Crystal & Symmetry & Case & Functional & Remark & Result \\
\hline
adlayer of HfCp on Si-terminated HfSi(210) (axes b < c < a) & - & simulation cell of 2.14 nm² in the surface plane & RPBE//rev-vdW-DF2 & not checked against measurements; lies above a mixture of thinner and denser layers in rev-vdW-DF2 & average formation energy per adsorbate with respect to solid Hf, CH₄ gas and H₂ gas, 1.4 adsorbates/nm² 5.80 eV; average formation energy per adsorbate with respect to solid Hf, CH₄ gas and H₂ gas, 1.9 adsorbates/nm² 5.71 eV; average formation energy per adsorbate with respect to solid Hf, CH₄ gas and H₂ gas, 2.3 adsorbates/nm² 5.89 eV; average formation energy per adsorbate with respect to solid Hf, CH₄ gas and H₂ gas, 2.8 adsorbates/nm² 5.82 eV \\
titanium silicon carbide & P6₃/mmc, No. 194 & Mo incorporated on the Ti sublattice, energetically preferred site among the inequivalent ones & r2SCAN meta-GGA & - & Mo Bader charge 0.95 e; local magnetic moment on Mo 0 Bohr magnetons; trace of the relaxation volume tensor -1.9 Å^3; shortest Mo-C interatomic distance 2.10 Å; shortest Mo-Si interatomic distance 2.66 Å \\
clean Ge(001)-(2×1) apart from the reaction site & - & reaction GaCH3* → Ga* + CH3* (decomposition of an adsorbed fragment; the group's CH3 moves to a surface Ge atom that is two bonds from its site) bridging the two atoms of one dimer (Ge and Ge), 2.56 nm² slab cell & HSE06-D3(BJ)//r2SCAN+rVV10 & not checked against measurements; the initial surface has a lower form; the surface rearranged as it relaxed & net energy change on reaction, ΔE -0.91 eV \\
alpha-gallium nitride & - & F incorporated on the N sublattice next to Be incorporated on the Ga sublattice, charge -1, atom: Be with 1 F at 1.63 Å and 3 N at 1.75 to 1.82 Å, part of the defect & HSE06 ΔSCF on r2SCAN geometries & such values missed their lab check, which had only other elements & Be 1s core-level shift with respect to Be_Ga in the -1 charge state 0.40 eV \\
amorphous In-Ga-Zn oxide (In:Ga:Zn = 1:1:4) & - & In atom (with a share of the trapped electrons; neighbours O at 2.07, 2.12, 2.30 and 2.40 Å; nearest metal In at 2.75 Å; 2.91 Å from the defect) at interstitial H (charge -1; as a hydroxyl; nearest metals Zn at 2.5 Å, In at 2.6 Å, Zn at 2.9 Å, In at 2.9 Å and Zn at 3.4 Å) & HSE06 on r2SCAN geometries & such values missed their lab check, which had only other elements; a learned potential made the glass; metals trap two of the electrons, and in HSE06 such forms are almost never as stable as charge +1; includes a lasting rearrangement of the glass & ¹¹⁵In NMR quadrupolar coupling parameter C_Q -351 MHz; quadrupole asymmetry parameter η 0.47 \\
3C-SiC(001)-2×1, otherwise covered with H & - & reaction NH2* → NH2(g) (desorption of a radical) at a surface Si atom, adjacent Si-H group, surface supercell of 1.52 nm² & RPBE//r2SCAN+rVV10 & not checked against measurements & energy change on desorption 3.61 eV \\
Si₂Cl₆ on clean Ni(111) & - & associative (non-dissociative) adsorption at 1.20 nm⁻² & r2SCAN+rVV10 & this method missed its lab check; at best metastable, as a reacted form is lower in r2SCAN+rVV10 & adsorbate binding energy Eb (more negative = stronger binding) -0.77 eV \\
amorphous oxide with a metal composition of In:Ga:Zn = 1:3:6 & - & O atom (neighbours Ga at 1.89 Å (which has 4 O), Zn at 2.00 Å (4 O), In at 2.15 Å (5 O), Zn at 2.16 Å (3 O); 2.4 Å from the defect) at an O vacancy (charge 0; the missing O was bonded to 1 Ga and 3 Zn; nearest metals Zn at 1.5 Å, Ga at 2.2 Å, Zn at 2.4 Å, Zn at 2.6 Å and Ga at 3.1 Å) & HSE06 on r2SCAN geometries & such values missed their lab check; a learned potential made the glass; it may ionize in a larger cell & ¹⁷O C_Q -2.61 MHz; quadrupole asymmetry parameter η 0.72 \\
monoclinic arsenic triselenide & - & Ir incorporated on the As sublattice, 4e position, CN = 3 (Se), average neighbour distance 2.43 Å & r2SCAN+rVV10 with HSE06 band edges & a lower state may be missing; a charge may not be stable; a further charge may be stable & minimum stable charge state -3 e \\
Mo(PhEt)2 adsorbed on Mo(321) precovered with 7.8 H per nm² & - & 1.67 nm² cell, PhEt: ethylbenzene & rev-vdW-DF2 & an adsorbate's ring lies on the surface, and has nearly left its metal & sum of net atomic Bader charges over the adsorbate -1.45 e; ΔΦ_ads -1.33 eV; wavenumber of the stiffest harmonic adsorbate mode 3089 cm^-1 \\
metal-insulator-metal stack of monoclinic (010) HfO₂ with (001) TiN electrodes and an additional oxygen dose of 3.7 × 10¹⁴ atoms/cm² & - & Hf atom (bonded to 5 O at 1.94 to 2.25 Å and 1 H at 2.21 Å; bonded to the added H; 3.0 Å into the monoclinic HfO2(010) from the electrode's outer plane) at H on O's site (2.0 Å into the monoclinic HfO2(010) from the electrode's outer plane) in a stack & LAK ΔSCF on r2SCAN geometries & atoms' shifts narrowly missed their lab check; one small model of the interface; a final state screened by an electron from the metal, up to 1 eV under the poorly screened one; the frozen core made Hf's shifts 21% too large in test molecules & defect-induced shift in the Hf 4f binding energy of the same atom 0.00 eV \\
adsorbate-free Al(100) & - & recoil ejection of Al from the surface, Al launched straight out along the surface normal, E_recoil = 12.36 eV, 12×Al-Al bonds, 2.03 Å under the highest atom, A = 1.27 nm², T = 0 K, one run & r2SCAN molecular dynamics & - & restoring force on Al at 5.79 fs 2.94 eV/Å; restoring force on Al at 11.97 fs 5.87 eV/Å; restoring force on Al at 17.89 fs 5.11 eV/Å; restoring force on Al at 26.33 fs 0.65 eV/Å; restoring force on Al at 35.3 fs -0.16 eV/Å; restoring force on Al at 42.75 fs 0.70 eV/Å \\
SiO₂/GaN (polar faces) & - & N atom (bonded to 1 Si at 1.76 Å and 3 Ga at 1.98 to 2.04 Å; bonded to the added Si; 1.4 Å into the GaN from the interface at the Ga face (0001) of GaN) at a Ga dangling bond (backed by three N) with Si in place of the Ga (charge +1; spin moment 1 μB; 0.9 Å into the GaN from the interface at the Ga face (0001) of GaN) in a stack & HSE06 hybrid DFT & one small model of the interface & ground-state intrinsic atomic orbital (IAO) charge on the nitrogen atom -0.90 e \\
decomposition of SiH₃Cl* to SiH₃* + Cl* over silicon-terminated Mo₃Si(110) with preadsorbed oxygen (17.0 atoms/nm²) & - & simulation cell of 1.35 nm² in the surface plane & harmonic transition-state theory on rev-vdW-DF2 & this method missed its lab check on clean surfaces' barriers; the layer has a lower arrangement that the search missed; the barrier may be too high, as the path starts above the reactants' lowest state; the surface itself rearranges; counts from the reactant's rearranged layer; the top may be too high, as its layer is in a higher form than the reactant's; the search may have missed a lower arrangement of the layer; may include a further rebuilding of the surface & log10 of the unblocked reaction probability per gas-surface encounter at 300 °C (no blocking by the layer) -26.5 \\
AlH(CH₃)₂(ads) on (Al,Ir)-terminated IrAl(110) with CH₂CHCH₂(ads) already present at 2.9 nm⁻² & - & simulation cell of 1.02 nm² in the surface plane & r2SCAN+rVV10//rev-vdW-DF2 & the same calculation in rev-vdW-DF2 missed its lab check on clean surfaces & adsorption energy ΔE_ads (exothermic negative) -3.30 eV \\
α-Al2O3 & R-3c & interstitial Ti & HSE06 hybrid DFT & a lower state may be missing; less sure for a partly filled d or f shell; the host's gap may be too narrow; this method missed its lab check & (0/-2) charge transition level above the VBM 7.79 eV; (0/-2) charge transition level below the CBM 0.33 eV \\
reaction AlI3* → AlI2* + I* on Al-terminated γ-TiAl(110) precovered with 8.8 Cl per nm² & - & simulation cell of 1.37 nm² in the surface plane & optB88-vdW//rev-vdW-DF2 & the same calculation in rev-vdW-DF2 missed its lab check on clean surfaces' barriers; the layer has a lower arrangement that the search missed; the surface itself rearranges; the layer rearranges into a higher form than its reference, and a lower one may exist; the search may have missed a lower arrangement of the layer; may include a further rebuilding of the surface; the layer is metastable; the clean surface's value is doubtful; it binds differently on the clean surface & change in apparent activation energy relative to the clean surface, both measured from the gas phase 1.39 eV \\
nickel disilicide & Fm-3m, No. 225 & migration of the Sb interstitial & PBEsol on r2SCAN geometries & not checked against measurements & migration barrier in all three dimensions 1.65 eV; formation energy of the highest transition state for Sb migration, referenced to bulk Sb 7.19 eV \\
aluminum arsenide & F-43m, No. 216 & arsenic recoil atom, E_PKA = 29.7 eV, one run, T = 0 K, 144 atoms, CN = 4 (Al), initial velocity along [-0.2 -1 -0.57], 29° off the PKA→bonded neighbor vector, impact parameter b = 1.2 Å to Al 2.1 Å ahead & r2SCAN molecular dynamics & - & time of maximum potential energy 155.3 fs; distance between the recoiling atom and its original site at the time of maximum PE 4.75 Å; shortest Al-Al interatomic distance in the supercell during the trajectory 2.31 Å; shortest Al-As interatomic distance in the supercell during the trajectory 1.77 Å; shortest As-As interatomic distance in the supercell during the trajectory 1.92 Å \\
aqueous H₂O₂ oxidation, with NH₃ participating, of the Si–Ge bond in a cluster mimicking SiGe (SiH(GeH₃)₂-GeH₃) & - & extra explicit H2O: 3, etchant: 1 M and preassociated, oxidation: multistep & r2SCAN-D4/SMD//B3LYP-D4 & this method missed its lab check; the change with temperature is unreliable; ωB97M-V's barriers for Ge and SiGe are far above those from measured etch rates & log10 of the reaction rate per bond in 1/s from the Eyring equation at 80 °C with the preassociated etchant complex at 1 M 2.5 \\
the gas-phase dissociation Zr(OMe)4(NCMe) → Zr(OMe)3(NCMe) + OCH3 & - & NCMe: acetonitrile & PBE0-D3(BJ)//ωB97X-D3(BJ) & not checked against measurements & dissociation energy at 0 K 3.84 eV \\
layer of SiO₂ on top of Si₃N₄ & - & N dangling bond (backed by two Si) with Se in place of the N (charge +1; spin moment 1 μB; 5.5 Å into the amorphous Si3N4 from the interface; nearest its centre are Se at 0.0 Å, Si at 2.3 Å and Si at 2.3 Å) in a stack & PBEsol on HSE06 geometries & atoms' shifts narrowly missed their lab check; one small model of the interface & initial-state contribution to the defect-induced Si 2p binding-energy shift ΔEB of an individual atom 3.5 Å from the defect center (algebraically higher of 2 distinct shifts at that distance) 0.72 eV \\
the reaction cyclo[CH2CH2CH2CHCH]* → cyclo[CH2CH2CHCHCH]* + H* on Si/Ti-terminated Ti5Si3(0001) & - & - & rev-vdW-DF2 & the program warned about an electronic state & carbon-hydrogen distance in the activated complex (bond being broken) 1.80 Å; modulus of the imaginary harmonic frequency of the transition structure on a rigid slab 738 cm^-1; net charge on the adsorbate at the saddle point (Bader partitioning) -1.09 e; E_ZPE(TS) − E_ZPE(IS) -0.15 eV \\
m-zirconia & - & Si incorporated on the Zr sublattice next to Nb incorporated on the Zr sublattice, charge -1, spin 1, about C1 symmetry, nucleus: O with 3 Zr at 2.14 to 2.22 Å and 1 Nb at 2.21 Å, 2.21 Å from the atom with the most spin & r2SCAN on HSE06 geometries & - & ¹⁷O nuclear quadrupole coupling e²Qq/h -1.24 MHz; spin density integrated over the atom's Voronoi cell 0.053 electrons \\